Computed values

Within LDA, the (100) surface of PtCu3 in I4/mmm (7.4 Å film) (remark: doubtful: it includes the strain energy of another functional's geometry) is found to have an E_surf of 2.1 J m⁻².
Within HSE06, the (100) surface of BiBaS2F in P4/nmm, tetragonal (10.3 Å thick film) is found to have an E_surf of 0.5 J m⁻².
The (110) surface of AuPtCaSr in F-43m, cubic (10.2 Å thick film) was studied in r2SCAN, where its E_surf equals 0.6 J m⁻².
The (11-20) surface of ZnHg2Te3 in P3m1, trigonal (9.0 Å thick film) was studied in r2SCAN, where its E_surf equals 0.2 J m⁻².
The (11-20) surface of HfTiAsP in P-3m1 (9.0 Å film) was studied in BEEF-vdW (remark: doubtful: it includes the strain energy of another functional's geometry), where its E_surf equals 1.7 J m⁻².
The (110) surface of GaNi2Sc4Ge4 in C2/m, monoclinic (3.8 Å thick film) was studied in HSE06 (remark: doubtful: it includes the strain energy of another functional's geometry), where its E_surf equals 1.7 J m⁻².
Within PET-OMat-S (machine-learned potential), the (100) surface of VCrFe in P4/nmm (7.1 Å film) is found to have an E_surf of 3.0 J m⁻².
The (100) surface of CoRh in I41/amd, tetragonal (3.6 Å thick film) was studied in PET-OMat-S (machine-learned potential), where its E_surf equals 2.3 J m⁻².
The (101) surface of AgCu in P4/nmm (8.3 Å film) was studied in optPBE-vdW (remark: doubtful: it includes the strain energy of another functional's geometry), where its E_surf equals 1.2 J m⁻².
The (110) surface of PtLa in Fm-3m, cubic (16.8 Å thick film) was studied in vdW-DF-cx (remark: doubtful: it includes the strain energy of another functional's geometry), where its E_surf equals 1.3 J m⁻².
The (001) surface of InSc3Mg in Cmcm, orthorhombic (9.3 Å thick film) was studied in vdW-DF-cx (remark: doubtful: it includes the strain energy of another functional's geometry), where its E_surf equals 1.4 J m⁻².
The (10-11) surface of Sn4Pd3 in R-3m, rhombohedral (7.3 Å thick film) was studied in r2SCAN, where its E_surf equals 0.7 J m⁻².
The (110) surface of Zn2PtZr in F-43m, cubic (6.7 Å thick film) was studied in SevenNet-l3i5 (machine-learned potential), where its E_surf equals 0.8 J m⁻².
The (101) surface of ZnIr3Fe2 in P4/mmm, tetragonal (5.2 Å thick film) was studied in MACE-MPA-0 (machine-learned potential), where its E_surf equals 2.1 J m⁻².
Within HSE06, the (101) surface of RbSrCl2Br in P4/mbm (4.7 Å film) is found to have an E_surf of 0.2 J m⁻².
Within HISS, the (100) surface of Sn3AuSb in P21/c, monoclinic (9.6 Å thick film) (remark: doubtful: it includes the strain energy of another functional's geometry) is found to have an E_surf of 0.3 J m⁻².
Within r2SCAN, the (11-20) surface of TlRbS in P3m1, trigonal (6.4 Å thick film) is found to have an E_surf of 0.3 J m⁻².
Within SCAN, the (110) surface of AuCaSrN in Cmcm, orthorhombic (10.8 Å thick film) (remark: doubtful: it includes the strain energy of another functional's geometry) is found to have an E_surf of 1.1 J m⁻².
The (11-20) surface of YLaAsSb in R3m, rhombohedral (10.8 Å thick film) was studied in r2SCAN, where its E_surf equals 1.2 J m⁻².
Within PET-OMat-S (machine-learned potential), the (101) surface of Nb4WSi3 in I4/mcm (4.5 Å film) is found to have an E_surf of 2.2 J m⁻².
The (100) surface of In3Ag2 in C2/m, monoclinic (13.5 Å thick film) was studied in HISS (remark: doubtful: it includes the strain energy of another functional's geometry), where its E_surf equals 0.4 J m⁻².
The (10-10) surface of AlZn2AgLa4 in R-3m, rhombohedral (4.6 Å thick film) was studied in PBEsol, where its E_surf equals 1.0 J m⁻².
The (110) surface of YSc2Ni3 in P4/mmm (4.5 Å film) was studied in optPBE-vdW (remark: doubtful: it includes the strain energy of another functional's geometry), where its E_surf equals 1.2 J m⁻².
Within TM, the (11-20) surface of AuCaAs in P63mc, hexagonal (4.4 Å thick film) (remark: doubtful: it includes the strain energy of another functional's geometry) is found to have an E_surf of 1.0 J m⁻².